Crystal  Symmetry  Case  Method  Computed band gap [eV]
Mo2 S1 Te7 V2  P3m1  +0.5% uniaxial strain parallel to [0001]  HSE06+D3(BJ)  0.00
HfVSe2Te2  P3m1  at 1.5 GPa  HSE06 hybrid DFT  0.00